r2SCAN+rVV10 predicts that the reaction Al(CH3)3(g) → Al(CH3)2* + CH3* (dissociative adsorption; Al(CH3)2 goes to the P atom and CH3 to the Ga atom) at two bonded surface atoms (bare Ga and bare P) on pristine GaP(110) (cell area 1.25 nm²) has a length of the new Al-P bond in the product of 2.35 Å and a length of the new C-Ga bond in the product of 1.97 Å.